compound	symmetry	system	theory	remark	result	observed
tetragonal HfTaO<sub>4</sub>	I4<sub>1</sub>/a, no. 88	-	TPSS	doubtful: it includes the strain energy of another functional's geometry	formation energy -2.92 eV per atom	-
cubic CsTlCl<sub>3</sub>	Fm-3m, no. 225	uniaxial [111] strain of -3%	PBEsol+D3	-	computed band gap 0.39 eV	unstrained CsTlCl3 (perovskite): optical gap = 2.5 eV (approximate)